AlInPAs(100) surface in No. 25, 10.2 Å film
functional: HSE06 hybrid DFT
ionization potential: 5.67 eV

AgMgP(110) surface in No. 216, 6.4 Å film
functional: HSE06 hybrid DFT
ionization potential: 4.55 eV

ThNAt in P4/nmm, sheet, 2 layers
functional: MS0
ionization potential: 5.71 eV

Al$_{2}$In$_{3}$N$_{3}$P$_{2}$(010) surface in No. 8, 7.2 Å film
functional: DFT (PBEsol)
ionization potential: 5.19 eV

PtZnLa$_{2}$O$_{6}$(11$\bar{2}$0) surface in No. 148, 11.4 Å film
functional: WC
ionization potential: 5.29 eV

anatase-type ZrO$_{2}$(110) surface in No. 141, 5.7 Å film
functional: HSE06@PBE
ionization potential: 7.89 eV

SrCaZn2Si2 in P-3m1, (11-20) surface, 10.5 Å film
functional: r2SCAN meta-GGA
ionization potential: 3.59 eV

NbVO$_{4}$(001) surface in No. 88, 10.1 Å film
functional: r2SCAN meta-GGA
ionization potential: 4.90 eV

Ru$_{3}$Sr$_{2}$O$_{8}$(110) surface in No. 12, 16.2 Å film
functional: HISS
remark: doubtful: this k-mesh is coarse for a metal
ionization potential: 5.41 eV

Rb2AsOF5 in I4mm, (100) surface, 11.8 Å film
functional: PBEsol+D3(BJ)
ionization potential: 5.98 eV

SnLi$_{2}$K$_{2}$Te$_{4}$, thin (110)-oriented layer, about 9 Å thick (on the ordered crystal's own axes), with S for the outermost Te
functional: N12-SX
ionization potential: 5.72 eV

Li$_{2}$KF$_{3}$(100) surface in No. 139, 5.6 Å film
functional: vdW-DF2
ionization potential: 7.52 eV

MgSnGe2O6 in R3, sheet, 2 layers
functional: HSE06 hybrid DFT
remark: doubtful
ionization potential: 6.53 eV

Sn$_{3}$GeSSe$_{7}$ in No. 8, ultrathin sheet, 1 layer
functional: HSE06+D3
ionization potential: 6.47 eV

ordered HfSe$_{1.5}$Te$_{0.5}$ in No. 6, ultrathin sheet, 1 layer
functional: r²SCAN+D3(BJ)
ionization potential: 5.24 eV

Bi$_{2}$CdCa$_{2}$(100) surface in No. 36, 9.5 Å film
functional: vdW-DF3-opt1
ionization potential: 4.18 eV